First-principles data

- SiCl2CH3(ads) → SiClCH3(ads) + Cl(ads) on NiSi(010) (Ni/Si termination, b < a < c): rev-vdW-DF2 length of the breaking Si-Cl bond in the transition state 2.55 Å, modulus of the imaginary harmonic frequency of the transition structure on a rigid slab 139 cm⁻¹, net Bader charge of the adsorbate at the transition state -0.56 e, ZPE correction to the forward barrier -0.03 eV
- SiCl2N(CH3)2* → SiClN(CH3)2* + Cl* on Co/Si-terminated CoSi2(110): rev-vdW-DF2 length of the breaking Si-Cl bond in the transition state 2.62 Å, modulus of the imaginary harmonic frequency of the transition structure on a rigid slab 32 cm⁻¹, net Bader charge of the adsorbate at the transition state -0.18 e, ZPE correction to the forward barrier -0.04 eV